Ni₂B₃ in P6₃/mmc by MACE-MPA-0 (machine-learned potential) (remark: doubtful: it relaxed to a cell whose proportions differ from the given one's by over 8%) => formation energy per atom 0.02 eV/atom
CdBe3S3Te in R3m by LDA => calculated band gap 1.27 eV
Mg₅SrP₄ in P3̄m1, [112̄0]–[0001] shear strain: +0.75% by HSE03 => calculated band gap 1.70 eV
Ag2ZnF4 in I4/mmm by GGA-PBEsol => hole conductivity effective mass (directional harmonic mean) 2.075 m_0
Nb8Fe in Fmmm by LDA => N(E) within ~0.2 eV of EF 1.011 states/eV per atom
HfZrO4 in I41/a by GGA-PBEsol => V/N 10.9 Å^3/atom
Hf4WCN4 in I4mm by LAK => N(E) within ~0.2 eV of EF 0.334 states/eV per atom
GaAl₂InAs₂Sb₂ in Cm by r²SCAN => formation energy per atom -0.34 eV/atom